When ZrSn2S3Se3 (P3m1) (in the TiSn2S3Se3 lattice) is calculated with rev-vdW-DF2, the ⟨d_NN⟩ is 2.630 Å and the mean distance d_avg of the 6 nearest atoms from the Zr site is 2.677 Å.
When a sheet of GeSb2SeTe3 (+4% biaxial strain in its plane) is calculated with PBEsol, the ⟨d_NN⟩ is 2.937 Å, the vertical distance between the top and bottom atoms is 10.45 Å, the minimum first-shell distance around Sb is 3.000 Å and the first-shell Sb bond distance (max.) is 3.167 Å.
We ran PBE on Ni3AgBi (P-6m2) (in the Ni3InBi lattice) and found that its ⟨d_NN⟩ is 2.552 Å and its mean distance d_avg of the 8 nearest atoms from the Ag site is 2.754 Å.
We ran PBEsol on LiI (P63mc) (-2.25% biaxial strain in the (0001) plane, other dimensions held) and found that its ⟨d_NN⟩ is 2.700 Å, its minimum first-shell distance around I is 2.700 Å and its first-shell I bond distance (max.) is 2.709 Å.
When Ru6PdNiSi4 (Pm) (-2.25% (001) biaxial strain, out-of-plane dimension fixed) is calculated with PBE, the ⟨d_NN⟩ is 2.409 Å, the minimum first-shell distance around Ni is 2.427 Å and the first-shell Ni bond distance (max.) is 2.826 Å.
We ran PBE on ordered In0.2Ga0.2Al0.6As (R3m) (+1.5% (0001) biaxial strain, out-of-plane dimension fixed) and found that its ⟨d_NN⟩ is 2.510 Å, its minimum first-shell distance around Al is 2.493 Å and its first-shell Al bond distance (max.) is 2.538 Å.
We ran PBE+D3(BJ) on HfPtS2Se2 (Pm) ([010]–[100] shear strain: +2.25%) and found that its ⟨d_NN⟩ is 2.478 Å, its minimum first-shell distance around Se is 2.527 Å and its first-shell Se bond distance (max.) is 2.723 Å.
When Hf5Te4 (I4/m) (on the lattice of Ti5Te4) is calculated with r2SCAN, the ⟨d_NN⟩ is 2.837 Å and the mean radius of the first coordination shell around the hafnium site is 2.929 Å.
When YTiAl2O6 (I-42m) (in the YLuAl2O6 lattice) is calculated with PBE, the ⟨d_NN⟩ is 1.974 Å and the mean distance d_avg of the 4 nearest atoms from the Ti site is 2.154 Å.
We ran PBE on a nanosheet of AgPb4O4Cl (isotropic in-plane strain of -0.5%) and found that its ⟨d_NN⟩ is 2.310 Å, its vertical distance between the top and bottom atoms is 5.914 Å, its minimum first-shell distance around Cl is 2.483 Å and its first-shell Cl bond distance (max.) is 2.483 Å.
When VCl2 (C2/m) (+2.25% (001) biaxial strain, out-of-plane dimension fixed) is calculated with PBE+D3(BJ), the ⟨d_NN⟩ is 2.463 Å, the minimum first-shell distance around V is 2.463 Å and the first-shell V bond distance (max.) is 2.479 Å.
We ran PBEsol on Co2PdNi2 (R-3m) (+2% (0001) biaxial strain, out-of-plane dimension fixed) and found that its ⟨d_NN⟩ is 2.471 Å, its minimum first-shell distance around Pd is 2.588 Å and its first-shell Pd bond distance (max.) is 2.642 Å.